Simulation summary

Q: What does r2SCAN+rVV10 with HSE06 band edges give for P-3m1 PdTe2(0001) on P-1 HfZrO4(101) [baddeleyite (-101)] (remark: this method failed a lab check: a barrier's change between two metals on one substrate)?
A: The Schottky barrier Φn is 2.60 eV and the Schottky barrier Φp is 2.77 eV.

Q: What does DFT (r2SCAN) give for Sb in place of Si at the interface of MoSi2(110) on Si(111) (1.95×10¹⁴ per cm²) (remark: an idealized interface; this method failed its lab check)?
A: The electron barrier height is 0.13 eV and the Schottky barrier height for holes is 0.65 eV.

Task: estimate the hybrid DFT (HSE06) result for interfacial C_Si in the C49-TiSi2(021)/Si(110) contact (at a coverage of 1.19 × 10¹⁴ atoms cm⁻²) (remark: an idealized interface; the same calculation in r2SCAN failed its lab check).
Answer: electron barrier height 0.56 eV and Schottky barrier height for holes 0.59 eV

Q: What does r2SCAN+rVV10 with HSE06 band edges give for Fd-3m LaMg2(100) on F-43m InP(110) (remark: this method failed a lab check: a barrier's change between two metals on one substrate)?
A: The Schottky barrier Φn is 0.15 eV and the Schottky barrier Φp is 1.23 eV.

Q: What does r2SCAN+rVV10 with HSE06 band edges give for a HfRu(110) (Pm-3m)/RbLaS2(10-14) (R-3m) Schottky contact (remark: this method failed a lab check: a barrier's change between two metals on one substrate)?
A: The Schottky barrier Φn is 0.48 eV and the Schottky barrier Φp is 2.95 eV.

Task: estimate the r2SCAN+rVV10 with HSE06 band edges result for P63/mmc Ti2AlN(0001) on P4/nmm BaHI(001) (remark: this method failed a lab check: a barrier's change between two metals on one substrate).
Answer: Schottky barrier Φn 0.87 eV and Schottky barrier Φp 2.62 eV

Task: estimate the r2SCAN with HSE06 band edges result for the TiB2/F-terminated diamond(001) interface (remark: this method failed its lab check).
Answer: Schottky barrier Φn 0.39 eV and Schottky barrier Φp 4.91 eV

Q: What does r2SCAN+rVV10 with HSE06 band edges give for the α-cristobalite-type SiO2(001)/CuAu(101) interface?
A: The Schottky barrier Φn is 3.76 eV.